DFT results

HSE06 predicts that Hf-site Mo in baddeleyite-type hafnium oxide (charge -1, spin 3/2, about C1 symmetry, nucleus: O with 2 Hf at 2.00 to 2.11 Å and 1 Mo at 2.02 Å, 2.02 Å from the atom with the most spin) has a net p-electron spin within the atom's projector augmented-wave sphere of 0.021 electrons.